| formula | system | method | remark | NQCC C_Q for ¹⁷O [MHz] |
|---|---|---|---|---|
| amorphous form of InGaZnO4 | O atom (bonded to 3 In and 1 Zn; 3.54 Å from the defect) at an O vacancy holding one H (charge +1; as H on metal; the missing O was bonded to 1 In, 1 Ga and 1 Zn; nearest metals Zn at 1.9 Å, Ga at 2.0 Å, In at 2.2 Å, Ga at 2.6 Å and Ga at 2.9 Å) | HSE06 on r²SCAN geometries | such values missed their lab check; a learned potential made the glass | 2.47 |